Simulation summary

| compound | space group | case | method | result |
|---|---|---|---|---|
| Cu2Al2SeS3 | C2 | (001) surface, against: water | band alignment (HSE06, as a correction to r²SCAN+rVV10) | HSE06 driving force for photocatalytic H₂ evolution at pH 7 0.77 eV; HSE06 driving force for water oxidation at pH 7 0.95 eV; HSE06 limiting driving force for water splitting at pH 7 on the most stable surface 0.77 eV |
| Zn₂P₂SeS₅(001) | No. 2 | - | band alignment (HSE06, as a correction to r²SCAN+rVV10) | HSE06 driving force for photocatalytic H₂ evolution at pH 7 0.63 eV; HSE06 driving force for water oxidation at pH 7 1.21 eV; HSE06 limiting driving force for water splitting at pH 7 on the most stable surface 0.63 eV |
| ZnInIO6 | P42nm | (110) surface, against: water | band alignment (HSE06, as a correction to r²SCAN+rVV10) | HSE06 driving force for photocatalytic H₂ evolution at pH 7 -2.94 eV; HSE06 driving force for water oxidation at pH 7 4.16 eV; lower of the HSE06 driving forces for hydrogen and oxygen evolution at pH 7 -2.94 eV |